crystal & symmetry & case & functional & remark & result \\
\hline
GaN & - & Sn$_\text{Ga}$-H$_\text{i}$ complex, charge +1, spin 1/2, about Cs symmetry, nucleus: N with 1 H at 1.03 Å and 3 Ga at 1.97 Å, 2.54 Å from the atom with the most spin & PBEsol on HSE06 geometries & this charge is never the stable one & isotropic hyperfine parameter A$_{iso}$ of ¹⁴N 98.6 MHz; axial part b of the ¹⁴N hyperfine interaction (A∥ = a$_{iso}$ + 2b) 1.83 MHz; C$_{Q}$(¹⁴N) 1.38 MHz; Voronoi spin population of the atom 0.094 electrons \\
cubic BN & - & C$_\text{B}$-C$_\text{N}$ complex, charge +1, spin 1/2, about Cs symmetry, nucleus: N with 4 B at 1.55 to 1.59 Å, 2.52 Å from the atom with the most spin, mean of 2 alike & PBEsol on HSE06 geometries & - & isotropic hyperfine parameter A$_{iso}$ of ¹⁴N 2.89 MHz; axial part b of the ¹⁴N hyperfine interaction (A∥ = a$_{iso}$ + 2b) 2.77 MHz; C$_{Q}$(¹⁴N) 0.27 MHz; Voronoi spin population of the atom 0.044 electrons \\
wurtzite AlN & P63mc & Y on Al's site next to a vacancy of Al, charge -2, spin 1/2, about Cs symmetry, nucleus: N with 4 Al at 1.88 to 1.91 Å, 2.88 Å from the atom with the most spin, mean of 2 alike & PBEsol on HSE06 geometries & - & isotropic hyperfine parameter A$_{iso}$ of ¹⁴N 2.84 MHz; axial part b of the ¹⁴N hyperfine interaction (A∥ = a$_{iso}$ + 2b) 1.86 MHz; C$_{Q}$(¹⁴N) -0.08 MHz; Voronoi spin population of the atom 0.034 electrons \\
β-Si$_{3}$N$_{4}$ & P6$_{3}$/m & C$_\text{Si}$-Hf$_\text{Si}$ complex, charge -1, spin 1/2, about Cs symmetry, nucleus: N with 1 C at 1.38 Å, 1 Si at 1.69 Å and 1 Hf at 2.03 Å, 1.38 Å from the atom with the most spin & HSE06 hybrid DFT & - & isotropic hyperfine parameter A$_{iso}$ of ¹⁴N -5.41 MHz; axial part b of the ¹⁴N hyperfine interaction (A∥ = a$_{iso}$ + 2b) 1.65 MHz; C$_{Q}$(¹⁴N) 3.20 MHz; quadrupole asymmetry parameter 0.64; Voronoi spin population of the atom 0.025 electrons; s-projected spin magnetization within the atom's PAW sphere -0.002 electrons \\